Calculated properties

compound  space group  case  method  result
ordered InSb0.25As0.75  P-43m  +1.12% shear strain between [110] and [001]  MACE-MPA-0 (machine-learned potential)  energy relative to the unstrained cell 0.337 meV/atom; shear stress 0.309 GPa
Cd3 S2 Se1  P3m1  +1% uniaxial strain along [0001]  Stillinger-Weber (force field)  energy relative to the unstrained cell 0.863 meV/atom; uniaxial stress, positive in tension 1.047 GPa
antiperovskite Sc3InN  -  +0.5% biaxial strain in the (001) plane  PET-OMat-S (machine-learned potential)  energy relative to the unstrained cell 0.626 meV/atom; mean in-plane stress, positive in tension 1.126 GPa
corundum-type diindium trioxide  -  +2% biaxial strain in the (0001) plane, other dimensions held  PET-OMat-S (machine-learned potential)  energy relative to the unstrained cell 12.18 meV/atom; mean in-plane stress, positive in tension 7.007 GPa
Cd1 Hg1 Se3 Zn1  Imm2  -2.25% uniaxial strain along [100], other dimensions held  PBE  energy relative to the unstrained cell 3.516 meV/atom; uniaxial stress, positive in tension -1.727 GPa
tantalum heminitride (Ta2N)  P-31m  +2.4% uniaxial strain along [0001], other dimensions held  PET-OMat-S (machine-learned potential)  energy relative to the unstrained cell 9.933 meV/atom; uniaxial stress, positive in tension 9.680 GPa
silicon(IV) oxide (SiO2)  P6_422  +1% uniaxial strain along [11-20]  PBEsol  energy relative to the unstrained cell 0.499 meV/atom; uniaxial stress, positive in tension 1.259 GPa
ordered Zr0.5Hf0.5O2  P-4m2  +1% biaxial strain in the (001) plane  RPBE  energy relative to the unstrained cell 3.402 meV/atom; mean in-plane stress, positive in tension 4.975 GPa